Mg6ZnCdS8 (P-1) | optB88-vdW (remark: doubtful: it includes the strain energy of another functional's geometry) | formation energy referenced to the C2/m phases of Mg3ZnS4 and Mg3CdS4 3.818 meV atom⁻¹